- orthorhombic BaCrO₃ (Pnma, No. 62): r2SCAN meta-GGA bulk modulus 78 GPa
- tetragonal Mg₈MoSn₇Sb₁₆ (P4̄, No. 81): HSE06 hybrid DFT calculated band gap 0.86 eV